Calculated properties

DFT-r2SCAN run on HfSi (space group Cmcm) finished: density = 10.17 g/cm³, decomposition energy ΔE_d (compound minus competing phases) = -81 meV per atom, E_coh = 6.37 eV/atom, electronic DOS g(E_F) = 0.22 per eV per atom; vs experimental value: HfSi (FeB type, Pnma): density = 10.27 g/cm³